Within PBEsol on r2SCAN geometries, the recoil ejection of HfF from the surface of surface of amorphous HfO2, initially bare, where 10.0 O per nm² are each replaced by 2 F (kick along the outward normal to the group HfF as a whole with ligands that it shared with its neighbours, which has 5 Hf-O, 2 Hf-F and 1 F-Hf bonds to the surface and whose Hf lies 3.97 Å below the highest atom, 1.19 nm² cell at 0 K) (remark: not checked against measurements; a learned potential made the glass) is found to have a ΔE for removal of neutral HfF to infinity (all atoms frozen) of 20.43 eV.
Within RPBE//rev-vdW-DF2, the reaction HfH(Cp)* → HfH* + (Cp)* on Hf/N-terminated HfN(100) (remark: this method puts whole depositions too far uphill) is found to have a ΔE_rxn (species adsorbed separately) of 1.51 eV.
W_{i} in corundum (aluminum(III) oxide) (charge +2, spin 1, about S6 symmetry, nucleus: O with 4 Al at 1.86 to 1.97 Å, 4.26 Å from the atom with the most spin, mean of 6 alike) was studied in r2SCAN on HSE06 geometries, where its nuclear quadrupole coupling constant of ¹⁷O equals 2.11 MHz and its spin density integrated over the atom's Voronoi cell equals 0.002 electrons.
A surface C atom (bonded to 3 H, and to N of the adsorbate; 0.5 Å above the adsorbate-free surface's top heavy atom) beside reacted aniline (split into C7H9N (with CH3 from the slab, with no bond to the surface) and H (on O)) on OCH3-functionalized α-cristobalite SiO2(101) (4.9 groups/nm²) (coverage 0.61 per nm²) was studied in PBEsol ΔSCF on r2SCAN+rVV10 geometries (remark: its lab check passed, but had no case like this; other products may be lower), where its C 1s BE (vs. E_vac of the adsorbate-free surface, one-point calibration to experiment) equals 290.38 eV.
Within transition-state theory on PBEsol with r2SCAN+rVV10's prefactor, one adsorbed Ti atom on an Ag(100) substrate (remark: the same calculation in r2SCAN+rVV10 missed its lab check on barriers) is found to have a rate constant k_hop(25 °C) per path, easiest direction of 11 s⁻¹, a rate constant k_hop(100 °C) per path, easiest direction of 2400 s⁻¹, a rate constant k_hop(250 °C) per path, easiest direction of 1.1e+06 s⁻¹ and a rate constant k_hop(400 °C) per path, easiest direction of 3.4e+07 s⁻¹.
Within r²SCAN, C_{i} in baddeleyite (zirconium(IV) oxide) (net spin 1 μB at charge +1 and 0 μB at charge 0) (remark: one charge is never the lowest (negative U); such values missed their lab check) is found to have a reorganisation energy λ for q = +1, starting at the q = 0 equilibrium geometry of 1.31 eV, a Huang–Rhys factor on the q = +1 potential energy surface, starting from the q = 0 structure of 26, an effective harmonic phonon energy of the q = +1 potential energy curve in the +1/0 configuration coordinate diagram of 45 meV, a reorganisation energy λ for q = 0, starting at the q = +1 equilibrium geometry of 1.23 eV, a Huang–Rhys factor on the q = 0 potential energy surface, starting from the q = +1 structure of 21 and an effective harmonic phonon energy of the q = 0 potential energy curve in the +1/0 configuration coordinate diagram of 53 meV.
Al_{Y} in cubic yttrium sesquioxide (Ia-3, #206) (charge +1, spin 1/2, on the Y site with 6 O at a mean 2.28 Å, about C1 symmetry, nucleus: Y with 6 O at 2.23 to 2.39 Å, 2.23 Å from the atom with the most spin) was studied in DD-PBE0 on HSE06 geometries (remark: the isotropic part lacks core polarization), where its isotropic HFCC of ⁸⁹Y equals 9.11 MHz and its ⁸⁹Y uniaxial hyperfine constant (A∥ − a_iso)/2 equals 0.22 MHz.
The Vac_{Te}-In_{Cd} associate in zinc blende cadmium(II) telluride (charge +1, atom: Te with 3 Cd at 2.81 to 2.84 Å and 1 In at 3.11 Å, 3.1 Å from the defect) was studied in r²SCAN, where its ground-state q_Bader(Te) equals -0.62 e and its change in Te Bader charge relative to the perfect crystal equals -0.02 e.
the reactant complex of the gas-phase protolysis Ru(OH)2F3 + H2O → Ru(OH)3F2 + HF (doublet) was studied in ωB97X-D3(BJ), where its molar entropy at 298 K and 1 bar referenced to the isolated reactants equals -135.5 J/(mol K), its H–O bond length (additional bond between the reactants) equals 1.53 Å, its MBO of the extra H–O bond between the two reactants equals 0.24, its q_Hirshfeld (first reactant fragment) equals -0.12 e and its N_α − N_β on the first reactant fragment equals 0.99.
Within detailed balance with unit sticking on rev-vdW-DF2, SiHI3* on Si-terminated HfSi(210) (cell axes b < c < a) (remark: this method missed its lab check on binding energies; an adsorbate has partly split; some starts fell apart, so it may be short-lived) is found to have a log₁₀ of the desorption rate coefficient in s⁻¹ at 200 °C of -9.2, a log₁₀ of the desorption rate coefficient in s⁻¹ at 300 °C of -4.6 and a log₁₀ of the desorption rate coefficient in s⁻¹ at 400 °C of -1.5.
Within HSE06, the Be_{B}-Be_{B} associate in c-boron nitride (charge -1, spin 1/2, about C2v symmetry) is found to have a N↑ − N↓ summed over all B atoms of -0.01 electrons, a N↑ − N↓ summed over all Be atoms of 0.05 electrons and a N↑ − N↓ summed over all N atoms of 0.96 electrons.
An O atom (bonded to 2 Ga and 1 Zn; 2.74 Å from the defect) at interstitial H (charge -1; as a hydroxyl; nearest metals Zn at 2.4 Å, Zn at 2.5 Å, Ga at 2.6 Å, Ga at 2.7 Å and Zn at 2.7 Å) in amorphous Ga-Zn mixed oxide with a molar Ga-to-Zn ratio of 1:1 was studied in r²SCAN (remark: such values missed their lab check; a learned potential made the glass; metals trap two of the electrons; includes a lasting rearrangement of the glass), where its ¹⁷O quadrupolar coupling constant C_Q equals 5.99 MHz and its asymmetry parameter of the nuclear quadrupole interaction equals 0.70.
Within RPBE at r2SCAN's lattice, interstitial Be in wurtzite GaN (P63mc) (charge +2, C3v symmetry, local vibrational mode: the 3rd highest of 3, 2-fold degenerate, in a phonon gap) (remark: its lab check passed, but had no case like this) is found to have a harmonic wavenumber ν̃ of 444 1/cm.
Within HISS, V_As close to the interface of Al2O3 and As-terminated GaAs(001) (6.5 Å into the GaAs from interface 1, the upper As-terminated (001) face of GaAs against Al2O3, at a site bonded to 4 Ga) (remark: one site in one model; shallow levels aren't counted; the defect moves or rebonds away from this site) is found to have a most stable defect charge state with the Fermi energy at the valence-band maximum of GaAs of 3 e and a stable charge state at the CBM of GaAs of -3 e.
β-Ga2O3:Ta (C2/m, [Ta] = 9.5×10²⁰ cm⁻³, on 2.5% of Ga sites) (periodic array of neutral dopants, site beside 6 O, at the undoped r2SCAN lattice, site symmetry m, no spin-orbit coupling) was studied in LAK on r2SCAN geometries (remark: the same calculation in HSE06 missed its lab check), where its calculated change in E_g with doping (host-like valence edge to host-like conduction edge) equals 0.020 eV.
the reaction H2* → 2 H* on Si-terminated IrSi(011) (axes b < a < c) precovered with 7.6 Si per nm² (1.57 nm² cell) was studied in harmonic transition-state theory on optB88-vdW//rev-vdW-DF2 (remark: the same calculation in rev-vdW-DF2 missed its lab check on clean surfaces' barriers), where its decadic logarithm of the forward rate coefficient in s⁻¹ at 200 °C equals 6.4, its decadic logarithm of the forward rate coefficient in s⁻¹ at 300 °C equals 7.0, its decadic logarithm of the forward rate coefficient in s⁻¹ at 400 °C equals 7.3, its log10 of the reverse rate coefficient in s⁻¹ per surface site at 300 °C, for unit coverages of the reacting species equals 1.8 and its reactive sticking coefficient at 300 °C (log10) equals -4.5.